Crystal  Space group  System  Theory  Remark  Result
ordered In0.75Ga0.25P0.75As0.25  #38  biaxially strained by +3% in the (001) plane  SevenNet-0 (machine-learned potential)  -  strain energy 11.72 meV/atom; average in-plane stress (tensile positive) 2.356 GPa
ZrW2S5Se  Cm  +2.25% biaxial strain in the (001) plane  optPBE-vdW  doubtful  strain energy 6.010 meV/atom